Simulation summary

- Pt2 Rh1 Zn4 [I4/mmm]: OFR2 E_form -0.45 eV atom⁻¹
- Cs2NaInF6 [Fm-3m]: HSE06 hybrid DFT E_form -2.85 eV atom⁻¹
- ZrTi3N4O2 [Cm]: MACE-MPA-0 (machine-learned potential) E_form -1.99 eV atom⁻¹
- Al2 In1 Y6 Zn3 [Immm]: HSE06 hybrid DFT E_form -0.49 eV atom⁻¹
- Sc1 Si4 Ti1 Zr4 [P4/m]: PET-OMat-S (machine-learned potential) E_form -0.84 eV atom⁻¹
- O1 P1 Ru1 Y1 [P4/nmm]: HSE06 hybrid DFT (remark: doubtful: it includes the strain energy of another functional's geometry) E_form -2.22 eV atom⁻¹
- Cu4 Te4 Ti1 [I-42m]: r2SCAN meta-GGA E_form -0.35 eV atom⁻¹
- MgZr2Au [P4mm]: r2SCAN meta-GGA E_form -0.35 eV atom⁻¹